Calculated properties

C4H5I3O3 (space group P-1), at 6 GPa | rVV10 (remark: doubtful) | directionally averaged hole effective mass (harmonic mean) 1.598 m₀